{"formula": "IF7", "sg": "Pmn21", "xc": "r2SCAN+rVV10", "calculated least direct gap [eV]": 2.66}